Calculated properties

the reaction N2H4* → NH2NH* + H* on Mo(321) precovered with 12.6 NH per nm², 1.11 nm² cell by harmonic transition-state theory on RPBE//rev-vdW-DF2 (remark: any barrier to entering the layer is left out) → log10 of the reactive sticking coefficient at 300 °C, neglecting site blocking by the layer -6.7
HfSiO4 in I41/amd, P on Si's site next to Si on Hf's site, charge +1 by r2SCAN (remark: such values missed their lab check) → O 1s binding energy shift from the defect-free crystal in the initial-state approximation, for one atom 3.4 Å from the defect centre (lower value of 2 site types at this distance) 0.87 eV, initial-state chemical shift of the oxygen 1s binding energy, referenced to the perfect lattice, for the atom with the higher value of 2 distinct kinds lying 3.4 Å from the centre of the defect 1.21 eV
the reaction Rh(CH2CHCH2)(CO)2* → Rh(CH2CHCH2)(CO)* + CO* on Rh(100) by harmonic transition-state theory on RPBE//rev-vdW-DF2 (remark: it probably has a faster way to split) → log10(k1/s⁻¹), forward step, T = 200 °C 12.9, log10(k1/s⁻¹), forward step, T = 300 °C 13.0, log10(k1/s⁻¹), forward step, T = 400 °C 13.1, common logarithm of the rate constant of the back reaction in s⁻¹ per site, at 300 °C and unit coverages 9.8, log10 of the reactive sticking probability at 300 °C 0.0
bare InSb(110) surface, reaction AsH3(g) → AsH2* + H* (dissociative adsorption; AsH2 goes to the In atom and H to the Sb atom) at two bonded surface atoms (bare In and bare Sb), 1.80 nm² cell by transition-state theory on r²SCAN+rVV10 (remark: this method missed its lab check on barriers) → base-10 logarithm of the per-site rate (s⁻¹, per free site) of barrier crossing from the gas at 1 Torr and 300 °C -2.9, base-10 logarithm of the per-site rate (s⁻¹, per free site) of barrier crossing from the gas at 1 Torr and 400 °C -2.0, base-10 logarithm of the per-site rate (s⁻¹, per free site) of barrier crossing from the gas at 1 Torr and 500 °C -1.3, common logarithm of the rate constant in s⁻¹ for the adsorbed reactant to cross the barrier at 300 °C 2.3, common logarithm of the rate constant in s⁻¹ for the adsorbed reactant to cross the barrier at 400 °C 3.8, common logarithm of the rate constant in s⁻¹ for the adsorbed reactant to cross the barrier at 500 °C 4.9
boron monophosphide in F4̄3m, in shear on (111) along [-1-12], other stresses relaxed by r2SCAN → shear-induced dilatation at 21% shear strain 0.8 %, shear-induced dilatation at 24.5% shear strain 1.0 %, shear-induced dilatation at 26.2% shear strain 1.2 %, shear-induced dilatation at 28% shear strain 1.4 %, shear-induced dilatation at 31.5% shear strain 3.0 %
amorphous In-Ga mixed oxide with a molar In-to-Ga ratio of 2:1, Ga atom (neighbours O at 1.88, 1.89, 1.90 and 2.00 Å; H at 1.77 Å; nearest metal In at 2.96 Å; 1.77 Å from the defect) at interstitial H (charge -1; as H on metal; nearest metals Ga at 1.8 Å, In at 1.9 Å, Ga at 2.5 Å, Ga at 2.9 Å and Ga at 3.1 Å) by r2SCAN (remark: such values missed their lab check; a learned potential made the glass; usually not the lowest form at this charge) → ⁷¹Ga NMR quadrupolar coupling parameter C_Q -11.3 MHz, quadrupolar asymmetry 0.48
OH⁻-induced Si-H bond rupture in the SiH(CH₃)₂-H cluster of hydrogen-rich SiC or SiCO in water, 3 further explicit waters, etchant at 1 mol/L, associative path by r²SCAN-D4/SMD//B3LYP-D4 (remark: this method missed its lab check) → overall free-energy barrier ΔG‡ (25 °C, largest climb from the reactants or any earlier minimum) 72.4 kJ mol⁻¹, per-bond log10 TST rate (rate in s⁻¹) for 1 M etchant at T = 25 °C 0.1
m-Hf₀.₅Zr₀.₅O₂ (P21/c), clamped to the polar phase's (011) plane at -1% biaxial strain, in its own lowest orientation, one quasi-random Hf16Zr16O64 cell by PBEsol (remark: not checked against measurements) → energy difference from the polar Pca2_1 film, E − E_film(Pca2_1) 3.3 meV per formula unit
adsorbate-free Pt (111) facet, surface Pt atom (bonded to H and 9 Pt; level with the adsorbate-free surface's top heavy atom; one of 4 alike) beside the adsorbed product of the step H2 → H* + H* (H2 dissociates at a bond to H), coverage 0.94 per nm² by r²SCAN ΔSCF on r²SCAN+rVV10 geometries (remark: the program warned about the relaxation's electronic state; the product may have lower forms) → BE(Pt 4f7/2) relative to the Fermi edge with single-line experimental calibration 70.86 eV, binding energy offset of the platinum 4f7/2 photoemission peak from the substrate's own peak -0.21 eV, Pt 4f7/2 initial-state shift vs. the substrate line -0.41 eV, screening component of the substrate-referenced platinum 4f7/2 binding-energy shift 0.20 eV
pre-reactive complex for gas-phase ligand exchange between MoCl₅ and In(CH₃)₃ to form Mo(CH₃)Cl₄ and In(CH₃)₂Cl, doublet by ωB97X-D3(BJ) → distance between the Mo and Cl atoms whose bond is broken in the reaction 2.33 Å, Mayer bond order of the Mo–Cl bond broken in the reaction 0.96, distance between the In and C atoms whose bond is broken in the reaction 2.17 Å, Mayer bond order of the In–C bond broken in the reaction 1.01, r(Mo–C) for the bond made in the reaction 3.93 Å, Mayer bond order (MBO) of the Mo–C bond created during the reaction 0.00
m-zirconium oxide, Si_Zr–Nb_Zr pair, charge +1, C1 symmetry by HSE06 at r²SCAN's lattice → average distance between the defect Si atom and 3 neighboring O atoms 1.657 Å
amorphous In-Ga-Zn oxide (In:Ga:Zn = 2:1:2), In atom (bonded to 6 O; to 5 O without the defect; 3.75 Å from the defect) at interstitial H (charge -1; as H on metal; nearest metals Zn at 1.7 Å, Zn at 1.7 Å, In at 3.2 Å, In at 3.2 Å and Zn at 3.5 Å) by r2SCAN (remark: not checked against measurements; a learned potential made the glass; usually not the lowest form at this charge; without the cell's charged background, about 0.2 eV higher per unit of positive charge; with the core hole its sign may differ) → initial-state indium 1s core-electron binding energy minus its mean value in the film without defects 0.07 eV, initial-state ΔBE(In 1s) vs. the same atom without the defect -0.04 eV
GaSb (F-43m) with Sn on 3.12% of the Ga sites (5.5×10²⁰ cm⁻³), periodic array of neutral dopants, at the undoped r2SCAN+rVV10 lattice by r2SCAN (remark: not checked against measurements) → spin-orbit correction to the Fermi energy measured from the conduction band minimum of the undoped host with rigid bands at the same electron density -0.003 eV
defect complex of N_O and H near the interface of amorphous Al₂O₃ on amorphous InGaZnO₄, 6.6 Å into the amorphous InGaZnO4 from interface 2 by r2SCAN (remark: one site in one model; the glass itself may hold the carrier; the passivant doesn't stay bonded at the defect; includes a wider rearrangement of the stack; an unsure charge correction; its depth differs with its charge; the same calculation in HSE06 missed its lab check) → +6/0 trap level above the valence band edge of amorphous InGaZnO₄ 1.02 eV
gaseous MoCl(NCMe), name: (acetonitrile)chloromolybdenum by binary-encounter-Bethe (BEB) theory on G0W0 levels//ωB97X-D3(BJ) (remark: not checked against measurements; a ground state's spin is unsure) → total electron impact ionisation cross-section at 8 eV 0.329 Å², total electron impact ionisation cross-section at 10 eV 1.46 Å², total electron impact ionisation cross-section at 12 eV 3.20 Å², total electron impact ionisation cross-section at 15 eV 5.70 Å², total electron impact ionisation cross-section at 20 eV 9.38 Å², total electron impact ionisation cross-section at 30 eV 14.2 Å²
tin at the coincidence-lattice interface between Ru(0001) and the O-terminated (0001) face of α-quartz SiO₂, most stable site, one solute atom per 0.82 nm², matched at 13:4 surface cells, rotated by 13.9°, SiO2 strained by -0.9% and -0.9% by r2SCAN (remark: an idealized interface, with no sites tried inside the SiO2) → distance from the Sn solute to the nearest Ru atom 2.71 Å, distance from the Sn solute to the nearest O atom 2.78 Å, distance from the Sn solute to the nearest Si atom 3.52 Å, Bader charge of the tin solute 0.72 e, Voronoi polyhedral volume of the Sn solute atom 16.3 Å3